{"formula": "gas-phase dissociative ionization e⁻ + Mg(OH)(OiPr) → Mg(OH) + OiPr⁺ (rearranged) + 2 e⁻", "xc": "PBE0-D3(BJ)//ωB97X-D3(BJ)", "remark": "not checked against measurements", "thermochemical threshold energy at 0 K [eV]": 9.48}
{"formula": "reaction Rh(acac)(cod)* + O* → Rh(CH3C(O)CHC(CH2)O)(cod)* + OH* on Rh(111)", "case": "acac: acetylacetonate, cod: 1,5-cyclooctadiene", "xc": "r²SCAN+rVV10//rev-vdW-DF2", "remark": "the same calculation in rev-vdW-DF2 missed its lab check; the slab's lower magnetic state isn't used", "activation barrier from the separately adsorbed reactants [eV]": 1.08}
{"formula": "InGaZnO4 in a low-density amorphous state at 5.53 g/cm³", "case": "Ga atom (bonded to 4 O; 3.87 Å from the defect) at an O vacancy holding one H (charge +1; as H on metal; the missing O was bonded to 1 In, 1 Ga and 1 Zn; nearest metals Zn at 1.9 Å, In at 2.1 Å, Ga at 2.7 Å, Zn at 3.4 Å and Zn at 3.4 Å)", "xc": "DFT (r2SCAN)", "remark": "not checked against measurements; a learned potential made the glass; includes a lasting rearrangement of the glass; without the cell's charged background, about 0.2 eV higher per unit of positive charge; with the core hole its sign may differ", "initial-state Ga 1s binding-energy shift (relative to its element's mean in the defect-free film) [eV]": 0.44, "initial-state Ga 1s binding-energy shift (relative to the same atom without the defect) [eV]": 0.30}
{"formula": "C2H5_ads on molybdenum (110)", "xc": "rev-vdW-DF2", "remark": "this method missed its lab check", "formation energy (against CH4(g) and H2(g)) [eV]": 0.40}
{"formula": "near-interface O dangling bond bonded to three Hf for a-HfO2 on 1L-MoS2", "case": "in the amorphous HfO2, 1.5 Å away from interface 2", "xc": "HSE06+D3(BJ)", "remark": "one site in one model; a metastable level; the defect moves or rebonds away from this site; this method missed its lab check; includes rebonding", "mass-weighted displacement ΔQ between the charge states (+1/0) [amu^½ Å]": 5.0}
{"formula": "aqueous cleavage of the Si-N bond of Si(SiH3)2(NH2)-NHSiH3 (a cluster model of silicon-rich nitride) by acid hydrolysis with H3O⁺", "case": "extra explicit waters: 3, etchant: 1 M, mechanism: associative", "xc": "LC-ωPBE-D3(BJ)/SMD//B3LYP-D4", "remark": "this method missed its lab check; the change with temperature is unreliable; ωB97M-V's Si-N barriers are far below those from measured etch rates", "log10 of the Eyring rate per bond in s⁻¹ (80 °C, 1 mol/L of etchant)": 8.3, "log10 of the Eyring rate per bond in s⁻¹ (160 °C, 1 mol/L of etchant)": 7.1}
{"formula": "SH/H-terminated Ge(100)-(2×1), one of each per dimer, with all SH groups on the same side of the dimer row", "case": "reaction S-H* + Hf(NMe2)4 → S-Hf(NMe2)3* + HNMe2 (first ligand exchange), 1.28 nm² surface cell", "xc": "r²SCAN+rVV10", "remark": "the reference surface relaxed to a lower form", "H-N distance at the transition state (a bond that the reaction forms) [Å]": 1.61, "Hf-S distance at the transition state (a bond that the reaction forms) [Å]": 4.17, "S-H distance at the transition state (a bond that the reaction breaks) [Å]": 1.48, "Hf-N distance at the transition state (a bond that the reaction breaks) [Å]": 2.10, "lower bound on the transition state's imaginary frequency [cm-1]": 218}
{"formula": "α-Al2O3", "sg": "R-3c", "case": "Cr on Al's site", "xc": "r²SCAN with HSE06 band edges", "remark": "less sure for a partly filled d or f shell; an unsure finite-size correction; the carriers may be the host's own; a charge may not be stable; the host's gap may be too narrow; this method missed its lab check", "transition level above valence band (+3/+2) [eV]": 0.35, "transition level below conduction band (+3/+2) [eV]": 7.75}
{"formula": "gaseous FeOCl", "case": "name: chlorooxoiron", "xc": "ωB97M-V//ωB97X-D3(BJ)", "Fe 3d share of the extra electron's orbital in the relaxed anion [%]": 100, "root-mean-square radius of the extra electron's orbital in the relaxed anion [Å]": 0.8}
{"formula": "single Ru adatom on one pseudomorphic layer of Ir grown on Cu(111)", "xc": "r²SCAN+rVV10", "remark": "functionals disagree on its spin; the added element's arrangement is assumed", "distance to the nearest Ir atom (at its lowest site) [Å]": 2.40, "height above the clean surface's outermost atom (at its lowest site) [Å]": 2.54, "Bader charge (at its lowest site) [e]": 0.27, "magnitude of its Hirshfeld spin moment (at its lowest site) [μB]": 1.12}
{"formula": "La3Pt2", "sg": "R-3, rhombohedral", "case": "r²SCAN geometry", "xc": "hybrid DFT (HSE06)", "ballistic conductance per area (across the (0001) plane) [×10¹⁵ S/m²]": 0.269, "ballistic conductance per area (across the (10-10) plane) [×10¹⁵ S/m²]": 0.254, "ballistic conductance per area (across the (11-20) plane) [×10¹⁵ S/m²]": 0.257, "ballistic conductance per area (across the (10-11) plane) [×10¹⁵ S/m²]": 0.257}
{"formula": "m-hafnium dioxide", "case": "Cu substituting for Hf (Cu_{Hf}), +1 charge state, S = 1, near-C1 symmetry", "xc": "r²SCAN on HSE06 geometries", "remark": "a lower, rearranged state exists; the ground state is unsure", "net spin on all the Cu atoms [electrons]": 0.04, "net spin on all the Hf atoms [electrons]": -0.06, "net spin on all the O atoms [electrons]": 2.02}